According to r2SCAN+D3(BJ), a Br substitutional on Te (BrTe) in ZrSeTe (P2$_1$/m) (6.25% Br substitution) has a calculated E$_{LUMO}$ − E$_{HOMO}$ of 0.000 eV.
At the DFT-LDA level, an Al substitutional on Sn (AlSn) (next to 3 S and 3 Se) in PtSn$_3$S$_4$Se$_4$ (Pm) (1/6 substitution) (remark: doubtful: it includes the strain energy of another functional's geometry) shows a substitutional energy of -0.81 eV.
At the rVV10 level, an isolated sheet of W$_3$Ta$_2$S$_8$Se$_2$ (Cm) (2-layer slab) shows a near-Fermi-level density of states (DOS, window half-width ≈ 0.2 eV) of 0.274 states/eV per atom.
According to DFT-LDA, neutral antisite Sc on the Ag sublattice (ScAg) in AgScLa$_2$ (P4mm) (pure-element reservoirs, 32-atom supercell) (remark: doubtful: it includes the strain energy of another functional's geometry) has a ΔE$_f$ of 0.93 eV.
At the r2SCAN meta-GGA level, a Ga substitutional on Pt (GaPt) in NiPtIrHf (Pmmm) (1/8 substitution) shows a near-Fermi-level density of states (DOS, window half-width ≈ 0.4 eV) of 0.428 states/eV per atom, a spin polarisation near the Fermi level of -27.58 %, a net μ$_{spin}$ per cell of 2.889 μ_B and a largest local spin magnetic moment μ$_{spin}$ of 0.324 μ_B.
At the MS1 level, ZnMgSe$_2$ (Cm) shows a directionally averaged hole effective mass (harmonic mean) of 0.427 m₀.
At the MACE-MPA-0 (machine-learned potential) level, a neutral O vacancy (site 1 of 3) in Cs3ReO5 (Cmcm) (36-atom cell, from the pure elements) shows a ΔE$_f$ of 3.30 eV.
According to DD-r2SCANH, Sc$_2$Y$_4$O$_9$ (C2/m) has a calculated largest E$_g$ near the Fermi energy of 6.552 eV and a calculated E$_{LUMO}$ − E$_{HOMO}$ of 6.552 eV.
According to PBEsol+DMFT, Ni$_2$HfAs$_2$ (P$\bar{3}$m1) has a highest long-lived on-site d-electron moment in the paramagnetic (PM) phase of 0.065 μ_B, a maximum short-time (τ = 0) d-shell moment of 0.992 μ_B and a m*/m$_{band}$ of 1.240.
According to r2SCAN meta-GGA, the (110) facet of CuAg$_4$ (I4/m) (thickness t = 13.4 Å) has a near-Fermi-level density of states (DOS, window half-width ≈ 0.2 eV) of 0.270 states/eV per atom.
At the r2SCAN meta-GGA level, a Re substitutional on Ta (ReTa) (3-fold site) in Ta$_4$Ba$_5$O$_{15}$ (P$\bar{3}$m1) (1/4 substitution) shows a unit-cell parameter a of 5.792 Å, a lattice constant c of 11.77 Å, an average distance from the dopant site to its 3 nearest neighbors of 1.851 Å and a change in cell volume per atom of -0.969 %.
At the HSE06 hybrid DFT level, the (001) facet of Mo$_8$Nb$_2$Hf (C2/m) (thickness t = 13.7 Å) shows a near-Fermi-level density of states (DOS, window half-width ≈ 0.2 eV) of 0.587 states/eV per atom.